Calculated properties

## BeHgGeS4 in I-4, #82
DFT (PBEsol) results
Debye characteristic temperature from elastic data: 285.1 K

## GaAl2B2P5 in Imm2
DFT-LDA results
theoretical minimum direct energy gap: 0.230 eV

## SrHfPt2 in P4/mmm, #123
DFT-LDA results
electronic density of states near the Fermi level (within about 0.2 eV): 0.529 states/eV per atom
⟨vF⟩: 5.248 10⁵ m/s

## Zr4Nb4SnGe3 in Amm2, #38
rVV10 results
remark: doubtful: it includes the strain energy of another functional's geometry
enthalpy of mixing ΔH_mix from the I4/mmm end members ZrNbSn and ZrNbGe: 20.68 meV per atom

## Zr2Se3Te in P3m1
rev-vdW-DF2 results
cell volume per atom: 26.8 Å^3/atom

## SiGe in P-3m1, #164
GFN1-xTB (tight binding) results
cell volume per atom: 23.1 Å^3/atom

## Ca2Cu3Si in R-3m, #166, on the lattice of Ca2Ir3Si
r2SCAN meta-GGA results
phonon-limited in-plane resistivity ρab at room temperature: 22.96 μΩ cm
phonon contribution to the c-axis resistivity at room temperature: 15.34 μΩ cm
λep: 0.394
electron mean free path at room temperature: 7.852 nm

## CsRb2TaPo4 in I-42m, #121
DFT (PBEsol) results
lowest optical-branch frequency at the BZ center (negative for an imaginary mode): 26.42 cm^-1

## InGaAl4As6 in P3m1, #156
r2SCAN0 results
theoretical E_gap: 2.32 eV

## CdScS2 in R-3m, #166, on the lattice of MgScS2
DFT (PBEsol) results
ρλ perpendicular to the c-axis: 17.10 10⁻¹⁶ Ω m²
ρλ along the c-axis: 16.67 10⁻¹⁶ Ω m²

## In6PSb5 in C222, #21, at 1.5 GPa
r2SCANh results
theoretical E_gap: 0.69 eV

## TiNbSnC in P-6m2
PET-OMat-S (machine-learned potential) results
formation energy per atom: -0.63 eV/atom

## CaNi2GaSi in I4mm, #107
DFT (PBEsol) results
theoretical E_gap: 0.00 eV

## InS (indium monosulfide) in R-3m, #166
HSE06+D3(BJ) results
theoretical minimum direct energy gap: 1.644 eV
expt.: InS (β, orthorhombic): smallest direct gap = 2.58 eV

## In4SbP3 in Cm, #8
r2SCAN meta-GGA results
remark: without LO-TO splitting
ω_max(Γ): 312 cm^-1

## Sc3Tl2InTe6 in C2/m, #12
r2SCAN meta-GGA results
cell volume per atom: 31.6 Å^3/atom

## Mg2CdZnO4 in Amm2, #38
DFT (PBEsol) results
direction-averaged hole mass mh (harmonic mean): 0.848 m_0
G_Hill: 33.99 GPa
Young's modulus (Voigt–Reuss–Hill average): 93.06 GPa
Poisson's ratio (Voigt–Reuss–Hill average): 0.369
speed of sound (longitudinal, polycrystalline): 5.910 km/s

## TaAsSe in Pbcm
TM results
cell volume per atom: 18.9 Å^3/atom

## Sc4HfZrIn2 in I4/mmm, #139
DFT (PBEsol) results
electronic density of states near the Fermi level (within about 0.4 eV): 0.967 states/eV per atom
G_Hill: 43.27 GPa
Young's modulus (Voigt–Reuss–Hill average): 109.7 GPa
highest phonon frequency at q = 0 for the cell used in the calculation: 235.9 cm^-1
enthalpy of mixing ΔH_mix from the P4/mmm end members Sc2ZrIn and Sc2HfIn: 0.096 meV per atom
Poisson's ratio (Voigt–Reuss–Hill average): 0.268

## MgGeS2 in P63mc, #186
DSH results
theoretical minimum direct energy gap: 3.128 eV

## TaZnAl in P4/nmm
PET-OMat-S (machine-learned potential) results
lowest optical-branch frequency at the BZ center (negative for an imaginary mode): 91.25 cm^-1

## MnNiCu in I4mm, #107
MACE-MPA-0 (machine-learned potential) results
lowest optical-branch frequency at the BZ center (negative for an imaginary mode): 192.2 cm^-1

## CaNi3 in R-3m, #166
DFT (PBEsol) results
volumetric mass density: 5.528 g/cc
mean distance to the closest neighbouring atom: 2.408 Å
lattice constant a: 3.981 Å
cell length c: 14.19 Å
mean Ca-site bond distance (CN = 2): 2.675 Å

## BaNbAuAs2 in I-4m2, #119
rSCAN results
theoretical E_gap: 0.00 eV